| Compound | Space group | System | Method | Remark | Overall reaction energy per atom removed [eV] |
|---|---|---|---|---|---|
| CuCl(110) | - | reaction Cu* + Cl* + iPrOH(g) → Cu vacancy + Cu(OiPr)(g) + HCl(g) at a top Cu atom (originally bonded to 3 Cl), 1.60 nm² cell | HSE06-D3(BJ)//r2SCAN+rVV10 | r2SCAN+rVV10 missed its lab check on which materials etch; the whole slab distorted, so it may not be the real surface | 4.36 |
| α-AlF3(01-12), five-coordinated site | - | reaction Al* + 3 F* + iPrOH(g) → Al vacancy + AlF2(OiPr)(g) + HF(g) at a top Al atom (originally bonded to 5 F), cell area 1.92 nm² | ωB97M-V//r2SCAN+rVV10 | r2SCAN+rVV10 missed its lab check on which materials etch | 5.91 |
| fluorinated rutile SnO2(110) (9.3 F/nm²) | - | reaction Sn* + 4 F* + HBr(g) → Sn vacancy + SnF3Br(g) + HF(g) at a top Sn atom (originally bonded to 5 O and 1 F), cell area 1.29 nm² | ωB97M-V//r2SCAN+rVV10 | r2SCAN+rVV10 missed its lab check on which materials etch; sensitive to the slab's thickness | 5.35 |
| fluorinated α-Al2O3(0001), with 15.3 F per nm² | - | reaction Al* + 3 F* + CH3SH(g) → Al vacancy + AlF2(SCH3)(g) + HF(g) at a top Al atom (originally bonded to 3 O and 3 F), 1.37 nm² cell | RPBE//r2SCAN+rVV10 | r2SCAN+rVV10 missed its lab check on which materials etch | 3.12 |
| β-ZrF4(100) with one added ZrF4 unit | - | reaction Zr* + 4 F* + N2H4(g) → ZrF4(N2H4)(g) at the added Zr atom (originally bonded to 6 F), cell area 1.54 nm² | HSE06-D3(BJ)//r2SCAN+rVV10 | not checked against measurements | 0.61 |
| YF3(010) carrying one additional YF3 formula unit | - | reaction Y* + 3 F* + 2 HCl(g) → YFCl2(g) + 2 HF(g) at the added Y atom (originally bonded to 6 F), cell area 1.66 nm² | RPBE//r2SCAN+rVV10 | r2SCAN+rVV10 missed its lab check on which materials etch | 2.06 |
| solid LaCl3 | P63/m | etch reaction LaCl3(s) + PEt3(g) → LaCl3(PEt3)(g) | HSE06-D3(BJ)//r2SCAN+rVV10 | only r2SCAN+rVV10 has a lab check's verdict | 2.20 |
| solid TiO2 | P42/mnm | etch reaction TiO2(s) + 4 CH3SH(g) → Ti(SCH3)4(g) + 2 H2O(g) | r2SCAN+rVV10 | - | 2.43 |
| HfF4(100) carrying one additional HfF4 formula unit | - | reaction Hf* + 4 F* + Si(CH3)3(OCH3)(g) → HfF3(OCH3)(g) + SiF(CH3)3(g) at the added Hf atom (originally bonded to 6 F), cell area 1.52 nm² | HSE06-D3(BJ)//r2SCAN+rVV10 | r2SCAN+rVV10 missed its lab check on which materials etch | 1.50 |
| solid InF3 | R-3c | etch reaction InF3(s) + 2 NMe3(g) → InF3(NMe3)2(g) | HSE06-D3(BJ)//r2SCAN+rVV10 | only r2SCAN+rVV10 has a lab check's verdict | 0.41 |
| fluorinated monoclinic HfO2(-111), with 18.3 F per nm² | - | reaction Hf* + 4 F* + 4 Ga(NMe2)3(g) → Hf vacancy + Hf(NMe2)4(g) + 4 GaF(NMe2)2(g) at a top Hf atom (originally bonded to 6 F; already out on the surface, 6.3 Å from its lattice site), in a rebuilt form of the surface, 1.31 nm² cell | RPBE//r2SCAN+rVV10 | r2SCAN+rVV10 missed its lab check on which materials etch; the surface has many rebuilt forms, and lower ones may exist; the surface is metastable, as it has a lower form | 2.47 |
| CoF2(110) surface | - | reaction Co* + 2 F* + Hacac(g) → Co vacancy + CoF(acac)(g) + HF(g) at a top Co atom (originally bonded to 5 F), cell area 1.25 nm² | r2SCAN+rVV10 | this method missed its lab check on which materials etch | 3.61 |
| MgF2(110) | - | reaction Mg* + 2 F* + 2 Htfac(g) → Mg vacancy + Mg(tfac)2(g) + 2 HF(g) (tfac = trifluoroacetylacetonate) at a top Mg atom (originally bonded to 5 F), 1.58 nm² cell | ωB97M-V//r2SCAN+rVV10 | r2SCAN+rVV10 missed its lab check on which materials etch | 4.21 |
| LiF(100) | - | reaction Li* + F* + 2 N2H4(g) → Li vacancy + LiF(N2H4)2(g) at a top Li atom (originally bonded to 5 F), 1.18 nm² cell | HSE06-D3(BJ)//r2SCAN+rVV10 | not checked against measurements | 2.29 |
| bulk SnF4 | I4/mmm | etch reaction SnF4(s) + PEt3(g) → SnF4(PEt3)(g) | RPBE//r2SCAN+rVV10 | only r2SCAN+rVV10 has a lab check's verdict | -0.82 |
| fivefold site of ScF3(100) | - | reaction Sc* + 3 F* + 2 Htfac(g) → Sc vacancy + ScF(tfac)2(g) + 2 HF(g) (tfac = trifluoroacetylacetonate) at a top Sc atom (originally bonded to 5 F), cell area 1.62 nm² | RPBE//r2SCAN+rVV10 | r2SCAN+rVV10 missed its lab check on which materials etch; includes a rearrangement of the surface; the vacancy's form may be peculiar to r2SCAN+rVV10 | 3.99 |